Calculated properties

When Ca3PbN (Pm-3m) is calculated with r2SCAN, the shear modulus is 39 GPa and the Young's modulus is 95 GPa.

When KCsSe (F$\bar{4}$3m) is calculated with r2SCAN+rVV10, the shear modulus is 5 GPa and the Young's modulus is 12 GPa.